Computed values

| crystal | space group | case | functional | result | experiment |
|---|---|---|---|---|---|
| RbCdBr3 | Pnma | - | r2SCAN+rVV10 | field gradient Vzz (Rb) -2.14 ×10²¹ V/m²; field gradient's asymmetry (Rb) 0.68; quadrupole coupling size (Rb) 6.90 MHz; highest NQR line (Rb) 3.70 MHz; field gradient Vzz (Cd) -4.59 ×10²¹ V/m²; field gradient's asymmetry (Cd) 0.72 | - |
| triclinic CrPO4 | P-1 | - | r2SCAN+U | largest spin moment within a sphere 2.40 μB | CrPO4 (β, CrVO4 type, Cmcm): ordered moment = 2.5 μB (for Cr, neutron diffraction) |
| monoclinic La8CoRh2Au intermetallic | P2/m | - | r2SCAN meta-GGA | net magnetic moment 0.00 μB/atom | - |
| tetragonal iron nickel phosphide (FeNiP) | I-4m2 | - | r2SCAN meta-GGA | volume 12.1 Å³/atom | - |
| rhombohedral LaMg3Rh8 intermetallic | R3m | - | r2SCAN meta-GGA | reflectance (450 nm) 61 %; reflectance (550 nm) 67 %; reflectance (633 nm) 70 %; reflectance (650 nm) 71 % | - |
| cubic chromium manganese ruthenium germanide (CrMnRuGe) | F-43m | - | r2SCAN meta-GGA | nearest neighbours (Cr–Mn) 2.60 Å; nearest neighbours (Mn–Ru) 2.60 Å; nearest neighbours (Ru–Ge) 2.60 Å | - |
| tetragonal HfZrNbPd intermetallic | P4mm | - | r2SCAN meta-GGA | formation energy -0.34 eV/atom | - |
| tetragonal K2Ga3 intermetallic | I4/mmm | - | r2SCAN meta-GGA | volume 27.3 Å³/atom | - |
| orthorhombic TiCoPtCu intermetallic | Pmmm | - | r2SCAN meta-GGA | largest spin moment within a sphere 1.02 μB | - |
| monoclinic hafnium cobalt iridium antimonide (Hf2CoIrSb2) | Pm | - | HSE06 hybrid DFT | calculated least direct gap 1.49 eV; calculated band gap with spin-orbit coupling 1.21 eV; calculated least direct gap with spin-orbit coupling 1.39 eV | - |
| Li6HgSn | R-3m | - | r2SCAN meta-GGA | permittivity at 633 nm (ε1) -8.8; permittivity at 633 nm (ε2) 7.1 | - |
| trigonal lithium thallium tin bromide (LiTlSnBr6) | P-31c | 119Sn Mössbauer spectroscopy | r2SCAN+rVV10 | isomer shift against CaSnO3 or SnO2 (Sn) 1.09 mm/s; quadrupole splitting (Sn) 0.02 mm/s; field gradient Vzz (Sn) -0.28 ×10²¹ V/m²; field gradient's asymmetry (Sn) 0.00 | - |
| orthorhombic europium iron oxide (Eu3FeO6) | Cmc21 | - | r2SCAN+U | electrons per atom (filled shells, Eu 5d) 1.2; band centre from the valence band top (filled shells, Eu 5d) -3.01 eV; electrons per atom (filled shells, Eu 4f) 6.2; band centre from the valence band top (filled shells, Eu 4f) -1.08 eV; electrons per atom (filled shells, Fe 3d) 5.7; band centre from the valence band top (filled shells, Fe 3d) -5.36 eV | - |
| trigonal radium magnesium bismuth hydride (RaMgBiH) | P3m1 | - | r2SCAN+rVV10 | nearest neighbours (Mg–H) 1.89 Å; nearest neighbours (Ra–H) 2.85 Å; nearest neighbours (Mg–Bi) 2.87 Å | - |
| orthorhombic indium selenide (In3Se) | Imm2 | - | r2SCAN+rVV10 | absorption of a small sphere in water (400 to 700 nm) 13 μm²/μm³; absorption of a small sphere in water (700 to 1350 nm) 5.6 μm²/μm³ | - |
| C15 Al2Sc | Fd-3m | - | r2SCAN meta-GGA | states at the Fermi level 0.57 per eV per atom | - |
| monoclinic CsGeI2Br | Cm | - | r2SCAN+rVV10 | field gradient Vzz (Cs) -1.10 ×10²¹ V/m²; field gradient's asymmetry (Cs) 0.57; quadrupole coupling size (Cs) 0.091 MHz; highest NQR line (Cs) 0.019 MHz; field gradient Vzz (Ge) -2.16 ×10²¹ V/m²; field gradient's asymmetry (Ge) 0.01 | - |
| hexagonal strontium rhodium antimonide (Sr2Rh3Sb) | P63/mmc | - | r2SCAN meta-GGA | shear modulus 39.7 GPa; Young's modulus 105 GPa; Poisson ratio 0.33; density 8.20 g/cm³; hydrostatic bulk modulus 103 GPa; universal anisotropy index 0.56 | - |
| hexagonal nickel tantalum sulfide (NiTa3S6) | P6322 | - | r2SCAN meta-GGA | elastic constant (C11) 235 GPa; elastic constant (C12) 66.1 GPa; elastic constant (C13) 35.0 GPa; elastic constant (C33) 135 GPa; elastic constant (C44) 52.5 GPa | - |
| monoclinic C11H13BrO | P21 | - | r2SCAN+rVV10 shifted to the HSE06 gap | refractive index at 589 nm (at 46° from a) 1.66; refractive index at 589 nm (along b) 1.72; refractive index at 589 nm (at 30° from c) 1.92 | - |
| defect pyrochlore TcPbO3 | - | - | r2SCAN meta-GGA | volume 13.9 Å³/atom | - |
| tetragonal Ca2Zn3Ga4Sn intermetallic | P-4m2 | - | r2SCAN meta-GGA | states at the Fermi level per eV per atom of its element (Ca 3d) 0.20; states at the Fermi level per eV per atom of its element (Zn 3d) 0.008; states at the Fermi level per eV per atom of its element (Ga 4s) 0.037; states at the Fermi level per eV per atom of its element (Ga 4p) 0.23; states at the Fermi level per eV per atom of its element (Sn 5s) 0.034; states at the Fermi level per eV per atom of its element (Sn 5p) 0.10 | - |
| monoclinic cesium potassium lead oxide (CsKPbO3) | C2/c | - | r2SCAN meta-GGA | electrons per atom (filled shells, Pb 6p) 1.0; band centre from the valence band top (filled shells, Pb 6p) -2.47 eV; electrons per atom (filled shells, O 2p) 5.0; band centre from the valence band top (filled shells, O 2p) -1.15 eV | - |
| tetragonal rubidium calcium europium antimonide (Rb2CaEuSb2) | P-4m2 | - | r2SCAN+rVV10 | energy above hull 13 meV/atom; cohesive energy 2.93 eV/atom; density 4.03 g/cm³; formation energy with spin-orbit coupling -0.952 eV/atom | - |
| monoclinic SbXeF7 | P21/c | - | r2SCAN+SOC | valence spin splitting 0.00 meV; valence spin splitting coefficient α 0.00 eV Å; conduction spin splitting 0.00 meV; conduction spin splitting coefficient α 0.00 eV Å | - |
| C9H3BrOS2 | P-1 | - | r2SCAN+rVV10 | electrons per atom (filled shells, C 2p) 2.7; band centre from the valence band top (filled shells, C 2p) -5.04 eV; electrons per atom (filled shells, H 1s) 0.7; band centre from the valence band top (filled shells, H 1s) -6.88 eV; electrons per atom (filled shells, O 2p) 4.6; band centre from the valence band top (filled shells, O 2p) -3.73 eV | - |
| rhombohedral CaSbO3 | R3 | - | r2SCAN+SOC | valence spin splitting 3 meV; conduction spin splitting 0.00 meV; conduction spin splitting coefficient α 0.07 eV Å | - |
| Ba2IrGa3 | P63/mmc | - | r2SCAN meta-GGA | colour CIELAB (L*) 72; colour CIELAB (a*) 5; colour CIELAB (b*) 1; colour CIELAB (C*) 5 | - |
| KPuCl6 | C2/m | - | r2SCAN+rVV10 | largest spin moment within a sphere 3.28 μB | - |
| Ac4N2Te2Se | C2/m | - | HSE06 hybrid DFT | calculated least direct gap 1.62 eV; calculated band gap with spin-orbit coupling 1.43 eV; calculated least direct gap with spin-orbit coupling 1.48 eV | - |
| PdPtGe2 | Pmc21 | - | r2SCAN meta-GGA | states at the Fermi level per eV per atom of its element (Pd 4d) 0.17; states at the Fermi level per eV per atom of its element (Pt 5d) 0.22; states at the Fermi level per eV per atom of its element (Ge 4s) 0.079; states at the Fermi level per eV per atom of its element (Ge 4p) 0.21 | - |
| tetragonal Nb2Au intermetallic | P4/nmm | - | r2SCAN meta-GGA | resistivity times mean free path along worst axis 12.8 ×10⁻¹⁶ Ω m² | - |